DFT results

Q: What does r2SCAN+rVV10 give for the etch step (*O)SiF3 + Cl2(g) → *OCl + SiClF3(g) (Cl2 breaking the last Si-O back bond; once the site has reacted with 1 HF) on a-SiO$_{2}$ (4.1 OH/nm²) (initial d(Si-F) = 1.56, 1.57, 1.58 Å and d(Si-O) = 1.59 Å at the reacting Si, 1.59 Å bond broken, cell area 1.45 nm²) (remark: one patch of a glass that a learned potential made; one site of one small amorphous model; the surface is metastable, as it has a lower form)?
A: The E$_{HOMO}$ − E$_{vac}$ of the slab before reaction is -8.31 eV, the E$_{LUMO}$ (slab, before reaction, vs. vacuum) is -1.97 eV and the outward dipole moment of the cell at the TS relative to the unreacted surface is -0.67 e Å.